First-principles data

Within r²SCAN, V6SnAs in Pm-3, No. 200 is found to have a calculated VBM–CBM gap of 0.00 eV.

C9H6FeO8 in P-1, No. 2 was studied in r²SCAN+rVV10, where its calculated VBM–CBM gap equals 2.52 eV.

VF2 in P4_2/mnm, No. 136 was studied in GW (G₀W₀@r²SCAN), where its calculated VBM–CBM gap equals 4.57 eV.

Within HSE06, CuGa2SeS3 in P1, No. 1 is found to have a calculated VBM–CBM gap of 0.41 eV.

Within r²SCAN, Rb3Hg4F12 in Im-3, No. 204 is found to have a calculated VBM–CBM gap of 0.00 eV.

Within r²SCAN, Hf3Ni4Bi4 in I-42m, No. 121 is found to have a calculated VBM–CBM gap of 0.52 eV.

Within HSE06, CaCuTeF in P4/nmm, No. 129 is found to have a calculated VBM–CBM gap of 2.74 eV.

Within HSE06, AgTaO3 in P4/mbm is found to have a calculated VBM–CBM gap of 3.19 eV.